First-principles data

Formula; Symmetry; Case; Theory; Mean nearest-neighbour distance [Å]; Thickness d from the bottommost to the topmost atom [Å]; Mean layer spacing [Å]
BiBr3; P-31m; freestanding sheet, 2 layers; PBE+D3(BJ); 2.890; 9.785; 6.438